Simulation summary

- Cu2GeTe3(010)/rhombohedral CuAlO2(01-12) stack: r2SCAN+rVV10 shortest distance across 2.18 Å, interface dipole 0.23 eV
- P63mc AlN(10-10) on Fm-3m ScN(100): r2SCAN+rVV10 work of separation 1.59 J/m², shortest distance across 2.01 Å, interface dipole 0.92 eV
- SiC(111)B (F-43m)/MgSiAs2(100) stack: r2SCAN+rVV10 work of separation 2.82 J/m², shortest distance across 1.85 Å, interface dipole 1.08 eV
- CrSi on Si(111), with segregated Be: r2SCAN with HSE06 band edges (remark: this method failed its lab check) electron barrier 0.51 eV, hole barrier 0.61 eV
- Im-3m W(111) on Pmn21 Ag3AsS4(010): r2SCAN+rVV10 with HSE06 band edges (remark: this method failed a lab check: a barrier's change between two metals on one substrate) electron barrier 0.92 eV, hole barrier 0.67 eV
- PtSi(011)/BaZnO2(10-10) stack: r2SCAN+rVV10 (remark: this method failed a lab check: work of separation) work of separation 2.58 J/m²
- Pm-3m PrMg(100) on I-4 ZnGa2Te4(100): r2SCAN+rVV10 shortest distance across 2.72 Å, interface dipole -2.20 eV
- PaN(100)/NaMgF3(101) stack: r2SCAN+rVV10 shortest distance across 2.35 Å, interface dipole 1.24 eV
- Mg3P2(110)/BaSe(100) stack: r2SCAN+rVV10 work of separation 0.59 J/m², shortest distance across 2.58 Å, interface dipole 1.22 eV
- amorphous Ta2O5/SiGe3: r2SCAN with hybrid band edges (remark: a learned potential made the glass; this method failed its lab check) electron barrier 1.338 eV, hole barrier 3.524 eV
- TaN(10-11) (P-6m2)/ScPt(110) stack: r2SCAN+rVV10 work of separation 3.32 J/m², shortest distance across 2.32 Å, contact potential 0.79 eV
- La2O2S(0001) on a GeF2(101) substrate: r2SCAN+rVV10 with HSE06 band edges valence offset (film less substrate) 0.99 eV, conduction offset (film less substrate) -0.07 eV